Relaxed structures from a DFT study of the reaction CH3CH2I* → C2H5* + I* on Ir(111) precovered with 7.8 CO per nm²

They can include metastable forms and reference structures, such as a clean host or a free molecule. Learned potentials proposed many of the starting structures, and made any amorphous part.

A slab (C8Ir96O8), relaxed in rev-vdW-DF2 with the first 64 atoms held:
112
Lattice="10.9144 0 0 -5.4572 9.4522 0 0 0 30" pbc="T T F"
Ir 1.364 0.788 6
Ir 4.093 0.788 6
Ir 6.822 0.788 6
Ir 9.55 0.788 6
Ir 0 3.151 6
Ir 2.729 3.151 6
Ir 5.457 3.151 6
Ir 8.186 3.151 6
Ir -1.364 5.514 6
Ir 1.364 5.514 6
Ir 4.093 5.514 6
Ir 6.822 5.514 6
Ir -2.729 7.877 6
Ir 0 7.877 6
Ir 2.729 7.877 6
Ir 5.457 7.877 6
Ir 0 0 8.228
Ir 2.729 0 8.228
Ir 5.457 0 8.228
Ir 8.186 0 8.228
Ir -1.364 2.363 8.228
Ir 1.364 2.363 8.228
Ir 4.093 2.363 8.228
Ir 6.822 2.363 8.228
Ir -2.729 4.726 8.228
Ir 0 4.726 8.228
Ir 2.729 4.726 8.228
Ir 5.457 4.726 8.228
Ir -4.093 7.089 8.228
Ir -1.364 7.089 8.228
Ir 1.364 7.089 8.228
Ir 4.093 7.089 8.228
Ir 0 1.575 10.456
Ir 2.729 1.575 10.456
Ir 5.457 1.575 10.456
Ir 8.186 1.575 10.456
Ir -1.364 3.938 10.456
Ir 1.364 3.938 10.456
Ir 4.093 3.938 10.456
Ir 6.822 3.938 10.456
Ir -2.729 6.301 10.456
Ir 0 6.301 10.456
Ir 2.729 6.301 10.456
Ir 5.457 6.301 10.456
Ir -4.093 8.665 10.456
Ir -1.364 8.665 10.456
Ir 1.364 8.665 10.456
Ir 4.093 8.665 10.456
Ir 1.364 0.788 12.684
Ir 4.093 0.788 12.684
Ir 6.822 0.788 12.684
Ir 9.55 0.788 12.684
Ir 0 3.151 12.684
Ir 2.729 3.151 12.684
Ir 5.457 3.151 12.684
Ir 8.186 3.151 12.684
Ir -1.364 5.514 12.684
Ir 1.364 5.514 12.684
Ir 4.093 5.514 12.684
Ir 6.822 5.514 12.684
Ir -2.729 7.877 12.684
Ir 0 7.877 12.684
Ir 2.729 7.877 12.684
Ir 5.457 7.877 12.684
Ir 2.76 0.002 14.913
Ir 1.392 2.365 14.879
Ir 6.805 2.354 14.907
Ir 9.541 2.368 14.881
Ir -2.726 4.74 14.908
Ir 0.003 4.74 14.889
Ir 2.739 4.716 14.884
Ir 5.48 4.696 14.925
Ir -4.073 7.08 14.887
Ir -1.351 7.088 14.948
Ir 1.348 7.092 14.909
Ir 4.09 7.074 14.875
Ir -5.441 9.449 14.872
Ir 0.001 9.443 14.946
Ir 2.703 9.446 14.881
Ir 4.101 2.359 14.957
Ir -0.019 1.562 17.038
Ir 8.249 1.555 17.04
Ir -1.318 3.894 17.042
Ir 1.355 3.924 17.033
Ir 2.763 6.304 17.034
Ir 5.434 6.333 17.042
Ir -4.137 8.678 17.04
Ir 4.132 8.666 17.037
Ir 5.482 1.573 17.247
Ir -1.369 8.657 17.243
Ir 2.667 1.584 17.288
Ir 6.877 3.918 17.25
Ir 4.083 3.992 17.299
Ir 0.031 6.236 17.286
Ir -2.773 6.318 17.259
Ir 1.449 8.649 17.287
C 7.321 3.738 19.044
C 2.33 1.623 19.108
C 5.476 1.626 19.096
C 3.999 4.315 19.118
C 0.132 5.904 19.104
C -3.181 6.476 19.062
C -1.339 8.588 19.092
C 1.794 8.588 19.104
O 2.112 1.659 20.242
O 5.45 1.67 20.25
O 7.628 3.621 20.153
O 0.189 5.679 20.236
O -3.476 6.59 20.174
O -1.301 8.533 20.245
O 2.022 8.544 20.236
O 3.954 4.529 20.253
